DFT results

Task: estimate the LDA result for GeSi2O6 (C2) (+1.6% uniaxial strain along [100]) (remark: doubtful).
Answer: hole mass (harmonic mean over directions) 2.986 m_e

Task: estimate the RPBE result for Ga2Sc2YN5 (R-3m).
Answer: hole mass (harmonic mean over directions) 0.641 m_e

Task: estimate the LDA result for LiF (Fm-3m) (+0.8% uniaxial strain along [001]) (remark: doubtful).
Answer: hole mass (harmonic mean over directions) 2.485 m_e

Q: What does mBJ give for LuScSi2O7 (C2/m) (C2 order with 67% unlike pairs) (remark: doubtful)?
A: The hole mass (harmonic mean over directions) is 3.089 m_e.

Task: estimate the AM05 result for TaAlK4Cl12 (R-3m) (+1.6% biaxial strain in the (10-10) plane).
Answer: hole mass (harmonic mean over directions) 2.091 m_e

Task: estimate the PBE result for Bi4PO4Cl (C2/m).
Answer: hole mass (harmonic mean over directions) 0.574 m_e

Task: estimate the r2SCAN+rVV10 result for BiTaC2 (R3m) (remark: doubtful).
Answer: hole mass (harmonic mean over directions) 0.554 m_e

Q: What does r2SCAN give for In2YBN4 (I4/mmm)?
A: The hole mass (harmonic mean over directions) is 0.233 m_e.

Task: estimate the GFN1-xTB (tight binding) result for WMoS2Se2 (Pm) (-1.5% biaxial strain in the (001) plane, other dimensions held).
Answer: hole mass (harmonic mean over directions) 1.068 m_e, energy relative to the unstrained cell 5.146 meV/atom and mean in-plane stress, positive in tension -3.094 GPa

Q: What does WC give for 4H-SiC (P63mc) (+2% biaxial strain in the (11-20) plane)?
A: The hole mass (harmonic mean over directions) is 0.652 m_e.
Experimentally, unstrained SiC (4H, P63mc) has a hole mass of 1 m_e (300 K).

Task: estimate the revTPSS result for Li3AgH8N4 (I-4) (remark: doubtful).
Answer: hole mass (harmonic mean over directions) 2.529 m_e

Task: estimate the PBE result for Si2CN4 (Aea2) (+2% biaxial strain in the (001) plane) (remark: doubtful).
Answer: hole mass (harmonic mean over directions) 1.797 m_e